DFT results

Within rev-vdW-DF2, the band of the O-H stretch of weakly hydrogen-bonded OH bonded to Si (the higher in wavenumber of 2 such; 2 modes per cell) at the reacting site before the step O-H* + Hf(MeCp)2Me(OMe) → O-Hf(MeCp)2Me* + MeOH on α-cristobalite SiO2(101) with 4.9 single silanols per nm² (1.6 nm² cell) (remark: such values missed their lab check in r2SCAN+rVV10) is found to have an intensity-weighted average harmonic wavenumber of 3622 cm^-1. Within r2SCAN+rVV10, a gain peak (mostly the C-H stretch of CH3 bonded to N; the higher in wavenumber of 2 such) in the infrared difference spectrum (after less before, reacting groups only, field normal to the surface, 20 cm-1 line width) of the step SiMe3(NMe2) → SiMe3* + NMe2* on pristine Rh(111) slab (lateral cell size 1.0 nm²) (remark: such values missed their lab check in r2SCAN+rVV10; the product may have lower forms) is found to have a vibrational frequency in the harmonic approximation of 2991 cm^-1. The band of the Si-Ge stretch of GeH3 bonded to Si (mixed with the motion of the slab's own bonds; one mode per cell) at the reacting site after the step Ge2H6(g) → GeH3* + GeH3* (at the two atoms of one dimer (bare Si and bare Sn)) on (001) face of silicon (2×1 structure, rest of the surface covered with H) (lateral cell size 2.4 nm²) was studied in r2SCAN+rVV10 (remark: the product may have lower forms; less sure, as it couples to atoms that were held), where its vibrational frequency in the harmonic approximation equals 412 cm^-1 and its vibrational wavenumber in the harmonic approximation with hydrogen exchanged for deuterium equals 415 cm^-1. Within DFT (r2SCAN), Sn on Ge's site next to interstitial F in zinc-blende SiGe (F-43m) (an ordered alloy, charge -1, C3v symmetry, local vibrational mode: the highest of 3, mainly a stretch of Si-F) (remark: may depend on the cell's size and k-points) is found to have a vibrational frequency in the harmonic approximation of 442 cm^-1 and a harmonic vibrational frequency with silicon-30 substituted for silicon-28 at a site 1.80 Å from the defect's fluorine atom of 438 cm^-1. The band of the Si-N stretch of NH2 bonded to Si (3 modes per cell) at the reacting site before the step N-H* + Ru(EtCp)(dmpd) → N-Ru(EtCp)* + Hdmpd (dmpd = 2,4-dimethylpentadienyl) on β-phase Si3N4 (0001) surface with areal densities of 6.0 NH2/nm² and 6.0 NH/nm² (lateral cell size 1.5 nm²) was studied in rev-vdW-DF2 (remark: such values missed their lab check in r2SCAN+rVV10), where its intensity-weighted average harmonic wavenumber equals 810 cm^-1. A vacancy of Te next to interstitial H in zinc-blende CdTe (F-43m) (charge +1, C2v symmetry, local vibrational mode: the highest of 3, an asymmetric Cd-H-Cd stretch) was studied in DFT (r2SCAN) (remark: rough, as the stretch pulls hard on its neighbours), where its vibrational frequency in the harmonic approximation equals 1104 cm^-1, its harmonic vibrational frequency (64-site supercell, single k-point) equals 1098 cm^-1 and its ω_harm (defect H → D) equals 782 cm^-1. The band of the O-H stretch of OH bonded to Ga and In (one mode per cell) at the reacting site before the step O-H* + Si2Cl6 → O-Si(SiCl3)Cl2* + HCl (SiCl3 = trichlorosilyl) on amorphous InGaZnO4 with 6.9 OH/nm² (lateral cell size 1.2 nm²) was studied in rev-vdW-DF2 (remark: such values missed their lab check in r2SCAN+rVV10; one small patch, and a learned potential made the glass), where its vibrational frequency in the harmonic approximation equals 3644 cm^-1. A scandium atom occupying a silicon lattice site complexed with an interstitial fluorine atom in 4H-SiC (P6_3mc) (4H polytype, charge -2, Cs symmetry, local vibrational mode: the 2nd highest of 4, mostly of atoms other than the defect's F) was studied in HSE06 at r2SCAN's lattice, where its vibrational frequency in the harmonic approximation equals 1056 cm^-1. Within PBEsol at r2SCAN's lattice, a gallium atom occupying an aluminum lattice site complexed with a nitrogen atom occupying an oxygen lattice site in alpha-Al2O3 (charge +4, C1 symmetry, local vibrational mode: the 2nd highest of 2, an asymmetric O-N-O stretch) (remark: its lab check passed, but had no case like this) is found to have a vibrational frequency in the harmonic approximation of 927 cm^-1. Within PBEsol at r2SCAN's lattice, Mg on Ga's site next to O on As's site in zinc-blende GaAs (F-43m) (charge 0, Cs symmetry, local vibrational mode: the 2nd highest of 4) is found to have a harmonic vibrational frequency (64-site supercell, single k-point) of 438 cm^-1. Within RPBE at r2SCAN's lattice, Al on Ga's site next to a vacancy of Ga in wurtzite GaN (P63mc) (charge -3, C1 symmetry, local vibrational mode: the highest of 5 found about its light atoms, mainly a stretch of N-Al) is found to have a vibrational frequency in the harmonic approximation of 843 cm^-1. The band of the wag of CH2 bonded to C and three Ru (one mode per cell) at the reacting site before the step ZnEt* → Zn* + Et* (earlier: ZnEt2 dissociates at its bond to Et) on bare Ru(0001) (1.0 nm² cell) was studied in r2SCAN+rVV10 (remark: such values missed their lab check in r2SCAN+rVV10), where its vibrational frequency in the harmonic approximation equals 1384 cm^-1 and its vibrational wavenumber in the harmonic approximation with hydrogen exchanged for deuterium equals 1045 cm^-1. Within r2SCAN+rVV10, the band of the rock of CH3 bonded to Si (the 3rd highest in wavenumber of 3 such; one mode per cell) at the reacting site before the step SiMe3* → SiMe2* + Me* (earlier: SiMe3(NMe2) dissociates at its bond to NMe2) on pristine Ir(111) slab (lateral cell size 1.0 nm²) (remark: such values missed their lab check in r2SCAN+rVV10) is found to have a vibrational frequency in the harmonic approximation of 663 cm^-1 and a vibrational wavenumber in the harmonic approximation with hydrogen exchanged for deuterium of 499 cm^-1. Within RPBE at r2SCAN's lattice, C on P's site next to Si on In's site in zinc-blende InP (F-43m) (charge 0, C3v symmetry, local vibrational mode: the 2nd highest of 6 found about its light atoms, 2-fold degenerate) (remark: further local modes may be missing) is found to have a harmonic vibrational frequency (64-site supercell, single k-point) of 479 cm^-1. The band of the bend of OH bonded to Hf (one mode per cell) at the reacting site before the step O-H* + TiCl4 → O-TiCl3* + HCl on OH-covered monoclinic HfO2(-111) (2.3 terminal OH nm⁻², 2.3 bridging OH nm⁻²) (lateral cell size 1.3 nm²) was studied in rev-vdW-DF2 (remark: such values missed their lab check in r2SCAN+rVV10), where its vibrational frequency in the harmonic approximation equals 682 cm^-1. A zirconium atom occupying a lanthanum lattice site complexed with an oxygen interstitial in A-La2O3 (charge +1, at a 6-fold site of O, C1 symmetry, local vibrational mode: the only one found about its light atoms, mainly a stretch of O-O) was studied in RPBE at r2SCAN's lattice (remark: its lab check passed, but had no case like this), where its vibrational frequency in the harmonic approximation equals 870 cm^-1. Within DFT (r2SCAN), an aluminum atom occupying an yttrium lattice site complexed with the oxygen vacancy in C-type Y2O3 (charge +2, C1 symmetry, local vibrational mode: the 2nd highest of 3, mostly of atoms other than the defect's Al) (remark: its lab check passed, but had no case like this; the structure may be metastable in r2SCAN; may lie within the host's longitudinal optical band) is found to have a vibrational frequency in the harmonic approximation of 654 cm^-1 and a harmonic LVM frequency with one ¹⁶O located 1.83 Å from the defect Al replaced by ¹⁸O of 639 cm^-1. The band of the torsion of CH3 bonded to N (mixed with the skeletal bend at Hf bonded to three N and two O; 3 modes per cell) at the reacting site after the step O-H* + Hf(NMe2)4 → O-Hf(NMe2)3* + HNMe2 on AlN(10-10), with one OH on each top Al and one H on each top N (0.9 nm² cell) was studied in DFT (PBEsol) (remark: the product may have lower forms; less sure, as it couples to atoms that were held), where its intensity-weighted average harmonic wavenumber equals 305 cm^-1. The band of the Ge-H stretch of GeH bonded to three Ge (one mode per cell) at the reacting site after the step AsH3(g) → AsH2* + H* (at the two atoms of one dimer (bare Ge and bare Ge)) on clean (2 × 1) Ge(001) surface (lateral cell size 2.6 nm²) was studied in r2SCAN+rVV10 (remark: the product may have lower forms), where its vibrational frequency in the harmonic approximation equals 2053 cm^-1, its anharmonic vibrational frequency in the Morse approximation equals 1971 cm^-1 and its vibrational wavenumber in the harmonic approximation with hydrogen exchanged for deuterium equals 1461 cm^-1. Within r2SCAN+rVV10, the band of the rock of CH3 bonded to N (the 2nd highest in wavenumber of 4 such; one mode per cell) at the reacting site after the step SiMe3(NMe2) → SiMe3* + NMe2* on half a monolayer of O in threefold-hollow sites on Mo(110), 2×1 (lateral cell size 1.1 nm²) (remark: such values missed their lab check in r2SCAN+rVV10; the product may have lower forms) is found to have a vibrational frequency in the harmonic approximation of 1143 cm^-1.